Simulation summary

magnesium ruthenium germanide MgRuGe (Pnma); r2SCAN+rVV10; volumetric mass density: 6.79 g cm⁻³; energy above the convex hull of competing phases: 33 meV atom⁻¹; crystal binding energy relative to isolated atoms: 4.51 eV per atom; total density of states (TDOS) at E_F: 0.41 per eV per atom
hafnium zirconium tungsten oxide Hf8Zr7WO32 (P1); r²SCAN; volumetric mass density: 8.53 g cm⁻³; energy above the convex hull of competing phases: 44 meV atom⁻¹; crystal binding energy relative to isolated atoms: 7.58 eV per atom
perovskite VTmO3; r²SCAN; volumetric mass density: 8.16 g cm⁻³; energy above the convex hull of competing phases: -26 meV atom⁻¹
yttrium tantalum nitride YTa3N6 (Pmc21); r²SCAN; volumetric mass density: 11.13 g cm⁻³; energy above the convex hull of competing phases: 189 meV atom⁻¹; crystal binding energy relative to isolated atoms: 6.92 eV per atom; total density of states (TDOS) at E_F: 0.07 per eV per atom
protactinium tin nitride Pa15SnN16 (Im-3m); r²SCAN; volumetric mass density: 12.97 g cm⁻³; energy above the convex hull of competing phases: 161 meV atom⁻¹; crystal binding energy relative to isolated atoms: 7.05 eV per atom; total density of states (TDOS) at E_F: 0.56 per eV per atom
Mg2HgS3 (Fdd2); r²SCAN; volumetric mass density: 4.04 g cm⁻³; energy above the convex hull of competing phases: 34 meV atom⁻¹; crystal binding energy relative to isolated atoms: 3.29 eV per atom
Cd2OS (Pna21); r2SCAN+rVV10; volumetric mass density: 5.67 g cm⁻³; energy above the convex hull of competing phases: 69 meV atom⁻¹; crystal binding energy relative to isolated atoms: 3.13 eV per atom
barium iron oxide BaFe4O7 (P63/m); r²SCAN; volumetric mass density: 4.99 g cm⁻³; energy above the convex hull of competing phases: -2 meV atom⁻¹; crystal binding energy relative to isolated atoms: 5.36 eV per atom
chalcopyrite SnMgP2; r2SCAN+rVV10; volumetric mass density: 3.43 g cm⁻³; energy above the convex hull of competing phases: -4 meV atom⁻¹; crystal binding energy relative to isolated atoms: 3.50 eV per atom
BaGaSiH (P3m1); r²SCAN; volumetric mass density: 4.72 g cm⁻³; energy above the convex hull of competing phases: -10 meV atom⁻¹; crystal binding energy relative to isolated atoms: 3.50 eV per atom
Ir4Sn5 (P-4c2); r2SCAN+rVV10; volumetric mass density: 12.71 g cm⁻³; energy above the convex hull of competing phases: 49 meV atom⁻¹; crystal binding energy relative to isolated atoms: 5.53 eV per atom; total density of states (TDOS) at E_F: 0.05 per eV per atom
copper zinc indium sulfide CuZn2InS4 (Pmn21); r²SCAN; volumetric mass density: 4.45 g cm⁻³; energy above the convex hull of competing phases: 8 meV atom⁻¹; crystal binding energy relative to isolated atoms: 3.43 eV per atom